Computed values

With OFR2, we obtain for TlHfS2Cl in No. 11 (uniaxially strained by -3% along [010]) a strain energy per atom of 7.096 meV atom⁻¹ and a tension-positive uniaxial stress of -2.836 GPa.